First-principles data

| Compound | Case | Functional | N↑ − N↓ in the atom's Voronoi cell [electrons] |
|---|---|---|---|
| monoclinic HfO2 | F–Zr defect pair (F_O–Zr_Hf), charge 0, spin 1/2, on the O site with 3 Hf at a mean 2.08 Å, about C1 symmetry, nucleus: Hf with 7 O at 2.06 to 2.24 Å, 3.36 Å from the atom with the most spin | PBEsol on HSE06 geometries | 0.076 |